Calculated properties

r²SCAN predicts that B5CaNa3O10 (P-1, no. 2) has an effective hole mass 5° away from the [11−1] direction of 10 m_0, an effective hole mass 11° away from the [101] direction of 11 m_0 and an effective hole mass 20° away from the [1−10] direction of 40 m_0.
r²SCAN gives HfPdAs (P-62m) a real part of the dielectric function at 633 nm of 5.8 and an ε″(633 nm) of 15.
r²SCAN gives Ag6Ba5Sr (Cmmm, no. 65) a minimum Sr–Ag interatomic distance of 3.44 Å and a minimum Ba–Ag interatomic distance of 3.45 Å.
r²SCAN gives AmCsLiO3 (Cmcm, no. 63) an occupation n_5p per Cs atom of 5.9, an E_F-referenced center of mass of the occupied Cs 5p partial DOS of -8.95 eV, an occupation n_6d per Am atom of 1.4, an E_F-referenced center of mass of the occupied Am 6d partial DOS of -4.03 eV, an occupation n_5f per Am atom of 6.0 and an E_F-referenced center of mass of the occupied Am 5f partial DOS of -1.55 eV.
r²SCAN gives CuGe3V12 (Pmmm, no. 47) an E_form of -0.27 eV atom⁻¹.
r²SCAN gives As2S3SbY6 (C2/m, no. 12) a N(E_F) including spin-orbit coupling of 0.33 per eV per atom.
r²SCAN gives Ag3Sc3HfS8 (C2/m) a b-axis electron effective mass of 0.61 m_0, a m_e* (8° from [100]) of 1.1 m_0 and an electron effective mass along a direction 8° from the reciprocal axis c* of 1.8 m_0.
r²SCAN gives AuBa2In3 (Cm, no. 8) a total spin moment (SOC included) of 0.19 μB per formula unit.
r²SCAN + SOC predicts that LaP2Se6Tl (P2_1/c, no. 14) has a valence-band spin-splitting energy of 0.00 meV, a VB spin-splitting coefficient α of 0.00 eV Å, a spin splitting of the conduction band of 0.00 meV and a coefficient α of the linear-in-k spin splitting in the conduction band of 0.00 eV Å.
r²SCAN predicts that La12In3Sn (P4/mmm) has an occupation n_5p per In atom of 2.2, an E_F-referenced center of mass of the occupied In 5p partial DOS of -1.17 eV, an occupation n_5s per Sn atom of 1.3, an E_F-referenced center of mass of the occupied Sn 5s partial DOS of -7.11 eV, an occupation n_5p per Sn atom of 2.8 and an E_F-referenced center of mass of the occupied Sn 5p partial DOS of -1.88 eV.
r²SCAN predicts that the 193Ir Mössbauer resonance in BiGaIr2Nb2 (I-42d, no. 122) has a chemical isomer shift of Ir relative to iridium metal of 1.23 mm/s.
r²SCAN gives MgHg3Te4 (Pmn21) a r2SCAN band gap before spin-orbit correction of 0.48 eV.
r²SCAN+U gives BaCuO5Tm2 (Pnma, no. 62) (remark: 4f levels left out) a hull distance of 0.0 meV/atom, a density of 8.68 g/cm^3 and a net magnetisation without the 4f contribution of 0.00 μB per formula unit.
r²SCAN gives BaLaNO (Pmc2_1, no. 26) a mean net atomic charge of Ba from Bader analysis of 1.39 e, a mean net atomic charge of La from Bader analysis of 1.84 e, a mean net atomic charge of O from Bader analysis of -1.45 e and a mean net atomic charge of N from Bader analysis of -1.78 e.
r²SCAN+U gives CoGaF5 (C2/c) an average spin moment m_s per Co site including the moments it induces of 3 Bohr magnetons.
r²SCAN predicts that LaPd5P (P4/mmm) has an imaginary part of the interband dielectric function at 0.5 eV of 38, an imaginary part of the interband dielectric function at 0.75 eV of 21, an imaginary part of the interband dielectric function at 1 eV of 20, an imaginary part of the interband dielectric function at 1.25 eV of 22, an imaginary part of the interband dielectric function at 1.5 eV of 20 and an imaginary part of the interband dielectric function at 2 eV of 21.
r²SCAN + SOC gives C13H10Cl2N2PtS (P-1, no. 2) a valence-band spin-splitting energy of 0.00 meV, a VB spin-splitting coefficient α of 0.00 eV Å, a spin splitting of the conduction band of 0.00 meV and a coefficient α of the linear-in-k spin splitting in the conduction band of 0.00 eV Å.
r²SCAN predicts that Mg2PdRh2Sc5 (P4/mbm, no. 127) has a ρ × λ (worst axis) of 27.5 ×10⁻¹⁶ Ω m².
HSE06 predicts that C6H8N2O2 (P-1, no. 2) has a calculated band-gap energy of 4.50 eV.
r²SCAN gives CaPb(CO3)2 (R-3) an effective hole mass parallel to the ab plane of 3.7 m_0 and a c-axis hole effective mass of 22 m_0.
r²SCAN+U gives Ba4MgO12U3 (C2/m, no. 12) a minimum U–O interatomic distance of 2.07 Å, a minimum Mg–O interatomic distance of 2.20 Å and a minimum Ba–O interatomic distance of 2.67 Å.
r²SCAN+rVV10 predicts that Cl2HK3 (P-3m1, no. 164) has a hull distance of 12 meV/atom, a cohesion energy of 2.90 eV atom⁻¹ and a density of 1.88 g/cm^3.
r²SCAN predicts that TiPd3Al (Cmcm) has an avg. Im ε_inter for λ from 800 to 2500 nm of 31.
r²SCAN+U predicts that Ni3VO4(AsO4) (C2/m) has a stiffness coefficient c46 of 0.6 GPa.
r²SCAN+U predicts that CuO12P2Rb2V2 (P2_1/c, no. 14) has a phosphorus electric field gradient (V_zz) of -1.36 ×10²¹ V/m² and an EFG asymmetry (P) of 0.79.
r²SCAN+U+rVV10 gives C2H18MnN2O12S2 (P-1, no. 2) a net spin moment of 0.14 μB/atom.
r²SCAN+rVV10 gives As2BaS4 (P2_1/c, no. 14) a hole effective mass along a* of 0.94 m_0, a m*_h,b of 0.99 m_0 and a c-axis hole effective mass of 3.4 m_0.
r²SCAN+rVV10 predicts that Hg2Te3Zn (Cc, no. 9) has a zinc electric field gradient (V_zz) of -0.38 ×10²¹ V/m², an EFG asymmetry (Zn) of 0.41, a Zn NQCC (absolute value) of 1.13 MHz and a Zn NQR frequency ν_NQR (highest line) of 0.328 MHz.
r²SCAN+rVV10 gives BiHgKSe3 (P2_1/m, no. 11) a mean net atomic charge of K from Bader analysis of 0.82 e, a mean net atomic charge of Bi from Bader analysis of 1.16 e, a mean net atomic charge of Hg from Bader analysis of 0.32 e and a mean net atomic charge of Se from Bader analysis of -0.77 e.
r²SCAN shifted to the HSE06 gap gives LSO (Lu2O5Si) a zero-frequency electronic refractive index of 1.80, an optical dielectric constant of 3.25, a n at 589 nm of 1.82, a birefringence in the long-wavelength limit of 0.022, a birefringence (λ = 589 nm) of 0.023 and an Abbe number of 61. Experimentally, it has a refractive index of 1.82 (mean index).
r²SCAN predicts that Ca12Cu6Mg (Im-3, no. 204) has an EFG asymmetry (Cu) of 0.22, a Cu NQCC (absolute value) of 17.6 MHz and a Cu NQR frequency ν_NQR (highest line) of 8.89 MHz.
r²SCAN+U predicts that MnO6TaZr (P4_2nm, no. 102) has an electron effective mass m_n* (density of states) of 16 m_0, a CB effective density of states at room temperature of 1.5e+21 per cm³, a spacing of the two lowest conduction bands in the spin channel of the CBM of 0.00 eV, an effective mass of a hole (m*_h) of 4.9 m_0, a density-of-states mass m_d* for holes of 10 m_0 and an effective density of states for holes at room temperature of 8e+20 per cm³.